Ba2Ag4SbAs3 [P-4m2], neutral Ba vacancy, 30-atom cell by hybrid DFT (HSE06) (remark: doubtful: the average over energy may be far from the value at the Fermi level itself, and can even change the other way) → N(E) within ~0.4 eV of EF 0.334 states/eV per atom
Hf3Ta2NbC6 (hafnium tantalum niobium carbide) [P-3m1], Ti_Hf (site 2 of 2), sublattice concentration 1/9 by DFT (r2SCAN) → N(E) within ~0.4 eV of EF 0.267 states/eV per atom
Ga6 N5 Sb1 [Pm], O_i^{×}, 24-atom supercell by DFT (PBEsol) → N(E) within ~0.4 eV of EF 0.096 states/eV per atom
Ni-Au compound NiAu3 [P4/mmm], C_i^{×}, 32-atom supercell by HSE03 (remark: doubtful: the average over energy may be far from the value at the Fermi level itself, and can even change the other way) → N(E) within ~0.4 eV of EF 0.361 states/eV per atom
Ba4Ru3O10 [Cmce], Cl substituting for O (site 1 of 4), 1 in 20 by r2SCAN+D3(BJ) → N(E) within ~0.4 eV of EF 0.341 states/eV per atom, spin polarization near the Fermi level -46.42 %, net spin magnetization integrated over the cell 6.988 μB, maximum spin magnetic moment on a single atom 1.072 μB
Y3Fe7Co2 [C2/m], Ir substituting for Co, 1 in 6 by HSE12s → N(E) within ~0.4 eV of EF 0.454 states/eV per atom, spin polarization near the Fermi level -36.79 %, net spin magnetization integrated over the cell 57.87 μB, maximum spin magnetic moment on a single atom 3.159 μB
Fe6 Ge4 Hf1 Si2 [P6/mmm], Co_Fe, sublattice concentration 1/18 by DFT (r2SCAN) (remark: doubtful: this method may have relaxed the cell to another structure than the given one) → N(E) within ~0.4 eV of EF 0.464 states/eV per atom, spin polarization near the Fermi level 2.61 %, net spin magnetization integrated over the cell 0.394 μB, maximum spin magnetic moment on a single atom 2.410 μB
Hf3TiCrN4 (hafnium titanium chromium nitride) [Cm] by DFT (PBEsol) → N(E) within ~0.4 eV of EF 0.347 states/eV per atom, spin polarization near the Fermi level -12.43 %, maximum spin magnetic moment on a single atom 0.396 μB, formation energy referenced to the I4/m phases of Ti4CrN4 and Hf4CrN4 19.02 meV per atom
BaCoGa6 [P4/mmm], Zn substituting for Ga (next to 5 Ga), 8.33% Zn by DFT (r2SCAN) → N(E) within ~0.4 eV of EF 0.505 states/eV per atom
Zr4CuAs (zirconium copper arsenide) [P4/mcc] by DFT (r2SCAN) → N(E) within ~0.4 eV of EF 0.837 states/eV per atom
Nb2GaC [R-3m] by DFT (PBEsol) → N(E) within ~0.4 eV of EF 0.461 states/eV per atom
Ta-W-Mo compound Ta3W2Mo [Cmmm] by hybrid DFT (HSE06) → N(E) within ~0.4 eV of EF 0.657 states/eV per atom
Ca2Pt7ZnP3 [I-4m2], Pd substituting for Pt (site 1 of 4), 1 in 14 by DFT (r2SCAN) → N(E) within ~0.4 eV of EF 0.304 states/eV per atom
Y-Rh-Sn compound Y2Rh3Sn5 [Cmc21] by MS-PBEl → N(E) within ~0.4 eV of EF 0.423 states/eV per atom
Ti-Rh compound Ti2Rh [I4/mmm], Lu_Rh, sublattice concentration 1/9 by DFT (PBEsol) → N(E) within ~0.4 eV of EF 0.899 states/eV per atom
InPd4Sb3 [Imm2] by DFT (r2SCAN) → N(E) within ~0.4 eV of EF 0.417 states/eV per atom, Hill-averaged shear modulus GH 32.60 GPa, Young's modulus (Voigt–Reuss–Hill average) 89.40 GPa, Poisson's ratio (Voigt–Reuss–Hill average) 0.371, longitudinal sound speed in the polycrystalline material 4.152 km/s, polycrystalline transverse sound velocity 1.879 km/s
NiPdCu4Zn6 [I4/mmm] by hybrid DFT (HSE06) → N(E) within ~0.4 eV of EF 0.263 states/eV per atom
Nb [Im-3m], As substituting for Nb, 12.5% As by LDA+SOC → N(E) within ~0.4 eV of EF 0.717 states/eV per atom
Hf-Ta-Fe compound HfTaFe4 [F-43m], Al_Fe, sublattice concentration 1/16 by MS-B86bl → N(E) within ~0.4 eV of EF 0.738 states/eV per atom, spin polarization near the Fermi level -15.04 %, maximum spin magnetic moment on a single atom 1.985 μB
ordered Sn0.25Ge0.6875Si0.0625 [P3m1], Bi_Sn (site 3 of 4), sublattice concentration 1/12 by DFT (PBEsol) → N(E) within ~0.4 eV of EF 0.212 states/eV per atom
Sc-Zr compound Sc4Zr5 [I4/mmm], Mo_Zr (next to 4 Sc and 8 Zr), sublattice concentration 1/15 by vdW-DF3-opt1 → N(E) within ~0.4 eV of EF 1.386 states/eV per atom
C1 Ge5 Sn6 [P1], P_Ge (site 5 of 5), sublattice concentration 1/10 by DFT-LDA → N(E) within ~0.4 eV of EF 0.189 states/eV per atom
CoNiPt2Se8 (cobalt nickel platinum selenide) [P1] by r2SCAN+rVV10 → N(E) within ~0.4 eV of EF 0.262 states/eV per atom, formation energy referenced to the P1 phases of CoPtSe4 and NiPtSe4 -7.969 meV per atom
ThSi2-type YSi2, In_Y, sublattice concentration 1/10 by DFT (r2SCAN) → N(E) within ~0.4 eV of EF 0.422 states/eV per atom